Computed values

When LaRuCo2 [R3m] is calculated with PBEsol, the formation enthalpy is 0.04 eV per atom.

When a 2D sheet of NbTi2SnS8 [C2] (3 layers thick) is calculated with v2-sregTM, the computed VBM–CBM gap is 0.00 eV.

When neutral Cl on the Ge site (Cl_Ge) in Y2GeCl2 [R-3m] (35-atom supercell, elemental reference states) is calculated with r²SCAN+D3(BJ)-ATM, the formation energy is -1.27 eV.

When a RhPt2Zn3(101) slab [P4/mmm] (slab thickness = 11.4 Å) is calculated with r²SCAN+SOC, the work function is 4.60 eV.

When a MgHfNiZn(110) slab [F-43m] (slab thickness = 6.7 Å) is calculated with HSE06, the work function is 3.99 eV.

We ran r²SCAN+SOC on an Au2SbTe(11-20) slab [R-3m] (slab thickness = 6.1 Å) and found that its density of electronic states g(E) within roughly 0.2 eV on either side of the Fermi level is 0.447 states/eV per atom.

We ran HSE06 on the neutral Se vacancy (V_Se) (6-fold site) in a sheet of Mg2Al2S2Se3 (36-atom supercell, elemental reference states) (remark: doubtful: it includes the strain energy of another functional's geometry) and found that its formation energy is 4.25 eV.

When a Co4AgSe8(001) slab [F-43m] (slab thickness = 14.9 Å) is calculated with HSE12, the density of electronic states g(E) within roughly 0.2 eV on either side of the Fermi level is 0.260 states/eV per atom.